{"formula": "ZrPd3Au2", "sg": "Cmmm", "xc": "DFT-r2SCAN", "Zr–Pd nearest-neighbor distance [Å]": 2.82, "Pd–Au nearest-neighbor distance [Å]": 2.83}
{"formula": "trigonal ReCs2F6", "sg": "No. 164", "xc": "DFT-HSE06", "calculated smallest valence-to-conduction band separation at the same k-point [eV]": 4.18}